Calculated properties

MACE-MPA-0 (machine-learned potential) predicts that CoBe [Pm-3m] has a polycrystalline longitudinal sound velocity of 6.838 km/s, a shear sound speed (polycrystalline) of 3.941 km/s and a θ_D^el of 634.6 K. DFT-PBE predicts that CoScSi [Pnma] has an enthalpy of formation of -0.8 eV per atom. DFT-PBEsol predicts that a nanosheet of BiAsTa2O4S4 has a conduction-band effective mass of 0.53 m_0. DFT-PBE predicts that titania [Pnma] (+1.5% shear strain between [100] and [001]) has an energy relative to the unstrained structure of 0.191 meV atom⁻¹ and a stress in shear of 0.329 GPa.